When La2Pd3PtAs4 (P-4m2) is calculated with r²SCAN, the plasma energy is 3.85 eV, the v_F,rms is 6.05 ×10⁵ m/s, the interconnect figure of merit ρλ is 20.8 ×10⁻¹⁶ Ω m², the lowest Drude plasma frequency is 2.64 eV, the ħω_p (max) is 4.33 eV and the electrical resistivity times electron mean free path (ρ·λ) for transport along the best axis is 16.2 ×10⁻¹⁶ Ω m².
We ran r²SCAN on Fe3Ni (Pm-3n, No. 223) and found that its net magnetization is 2.29 Bohr magnetons per atom.
We ran r²SCAN on MgPtGa6 (C2/m) and found that its density of states at the Fermi level with spin-orbit coupling is 0.32 per eV per atom.
When Ta2Pd4Pt (C2/m, No. 12) is calculated with r²SCAN, the Fermi-level DOS projected onto Ta 5d orbitals (per eV per Ta atom) is 0.79, the Fermi-level DOS projected onto Pd 4d orbitals (per eV per Pd atom) is 0.19 and the Fermi-level DOS projected onto Pt 5d orbitals (per eV per Pt atom) is 0.28.
When La3Os (Pnma) is calculated with r²SCAN, the interband contribution to ε_2 at 3 eV is 13 and the interband contribution to ε_2 at 5 eV is 6.3.
We ran r²SCAN on Li2Tl2NpS4 (C2/m) and found that its effective mass of electrons at an angle of 17° to [101] is 2.7 m_e, its effective electron mass in the b direction is 4.1 m_e and its effective mass of electrons at an angle of 21° to [10−1] is 11 m_e.
We ran r²SCAN on Ti2CrSi6 (C222, No. 21) and found that its interband contribution to ε_2 at 3 eV is 19 and its interband contribution to ε_2 at 5 eV is 23.
When Sc4NiPt2Ag (R-3m, No. 166) is calculated with r²SCAN, the bare intraband plasma frequency ħω_p is 4.99 eV, the unscreened plasma energy (minimum over polarisation directions) is 4.78 eV, the lowest plasmon energy is 12.30 eV, the negative of the ratio of the real to the imaginary part of the permittivity at 633 nm is 0.45, the total solar absorptance of an opaque surface is 40 % and the daylight transmission at 10 nm thickness is 53 %.